otherwise hydrogen-terminated Si(001) 2x1 surface with non-rebonded SB-type steps, reaction Si2H6(g) → SiH3* + SiH3* (dissociative adsorption) at two neighbouring atoms of a step's edge (bare Si and bare Si), A = 4.73 nm² per surface cell
functional: transition-state theory on r2SCAN+rVV10
remark: this method missed its lab check on barriers; a spin crossing wasn't calculated; its electronic state is in doubt
base-10 logarithm of the rate constant (s⁻¹) at 800 °C, with the adsorbed state as the initial state: 8.6
base-10 logarithm of the rate constant (s⁻¹) at 1000 °C, with the adsorbed state as the initial state: 9.2